First-principles data

Crystal & Symmetry & Case & Theory & Remark & Result \\
\hline
TiNb2WC4 & R3m & - & PET-OMAD-S (machine-learned potential) & - & Voigt–Reuss–Hill shear modulus 147.8 GPa; Young's modulus (Voigt–Reuss–Hill average) 377.9 GPa; C11 474.0 GPa; C12 169.2 GPa; C13 208.0 GPa; C33 434.8 GPa \\
V$_2$Ru & P$\bar{3}$m1, no. 164 & - & SevenNet-l3i5 (machine-learned potential) & - & Voigt–Reuss–Hill shear modulus 41.09 GPa; Young's modulus (Voigt–Reuss–Hill average) 115.9 GPa; C11 338.1 GPa; C12 209.0 GPa; C13 133.2 GPa; C33 325.3 GPa \\
Ta$_2$Si$_6$C$_7$Ge & R3m, no. 160 & - & PET-OMAD-S (machine-learned potential) & - & Voigt–Reuss–Hill shear modulus 81.17 GPa; Young's modulus (Voigt–Reuss–Hill average) 211.5 GPa; C11 311.2 GPa; C12 95.06 GPa; C13 120.2 GPa; C33 320.2 GPa \\
Ag$_4$Sn & C2/m, no. 12 & - & MACE-MPA-0 (machine-learned potential) & doubtful & Voigt–Reuss–Hill shear modulus 18.15 GPa; Young's modulus (Voigt–Reuss–Hill average) 50.05 GPa; C11 88.14 GPa; C12 55.56 GPa; C13 62.30 GPa; C33 82.78 GPa \\
AlGaSSe2 & P43 & - & PET-OMat-S (machine-learned potential) & - & Voigt–Reuss–Hill shear modulus 18.37 GPa; Young's modulus (Voigt–Reuss–Hill average) 44.80 GPa; highest phonon frequency at q = 0 for the cell used in the calculation 463.2 cm^-1; energy per atom referenced to the Pmm2 atomic arrangement 1.440 meV per atom; polycrystalline Poisson's ratio ν (Hill average) 0.219; longitudinal wave velocity of the polycrystalline aggregate 3.909 km s⁻¹ \\
Ga$_4$Al$_3$Sb$_3$As$_4$ & Imm2, no. 44 & - & SevenNet-0 (machine-learned potential) & - & Voigt–Reuss–Hill shear modulus 20.14 GPa; Young's modulus (Voigt–Reuss–Hill average) 53.32 GPa; polycrystalline Poisson's ratio ν (Hill average) 0.324; empirically estimated Vickers hardness 3.041 GPa; longitudinal wave velocity of the polycrystalline aggregate 4.082 km s⁻¹; v$_t$ (polycrystal) 2.083 km s⁻¹ \\
Au$_2$AlInO$_4$ & R$\bar{3}$m, no. 166 & with the lattice vectors of Au$_2$AlGaO$_4$ & DFT (r2SCAN) & - & Voigt–Reuss–Hill shear modulus 40.84 GPa; Young's modulus (Voigt–Reuss–Hill average) 116.2 GPa; C11 325.4 GPa; C12 161.2 GPa; C13 186.2 GPa \\
HfMnIrSn & F$\bar{4}$3m, no. 216 & - & BLYP & - & Voigt–Reuss–Hill shear modulus 81.59 GPa; Young's modulus (Voigt–Reuss–Hill average) 212.4 GPa; C11 282.6 GPa; C12 126.3 GPa; C44 83.95 GPa; polycrystalline Poisson's ratio ν (Hill average) 0.302 \\
SnCd$_4$SeTe$_4$ & I4/mmm, no. 139 & - & PET-MAD-S 1.6 (machine-learned potential) & - & Voigt–Reuss–Hill shear modulus 24.54 GPa; Young's modulus (Voigt–Reuss–Hill average) 63.29 GPa; C11 85.72 GPa; C12 37.94 GPa; C13 31.26 GPa; C33 79.22 GPa \\
HfZr$_2$Ru$_4$Ge$_4$ & Immm, no. 71 & - & PET-OMat-S (machine-learned potential) & - & Voigt–Reuss–Hill shear modulus 56.98 GPa; Young's modulus (Voigt–Reuss–Hill average) 154.1 GPa; polycrystalline Poisson's ratio ν (Hill average) 0.353; longitudinal wave velocity of the polycrystalline aggregate 5.127 km s⁻¹; v$_t$ (polycrystal) 2.446 km s⁻¹; Debye temperature derived from elastic moduli 320.2 K \\
LiCd$_2$GaS$_4$ & I$\bar{4}$, no. 82 & with the lattice vectors of LiCd$_2$GaSe$_4$ & DFT-PBEsol & - & Voigt–Reuss–Hill shear modulus 19.91 GPa; Young's modulus (Voigt–Reuss–Hill average) 47.91 GPa; C11 45.77 GPa; C12 18.46 GPa; C13 17.30 GPa \\
YAu$_3$B$_2$ & P6/mmm, no. 191 & - & SevenNet-0 (machine-learned potential) & - & Voigt–Reuss–Hill shear modulus 20.77 GPa; Young's modulus (Voigt–Reuss–Hill average) 60.40 GPa; C11 241.6 GPa; C12 224.2 GPa; C13 195.6 GPa; C33 261.9 GPa \\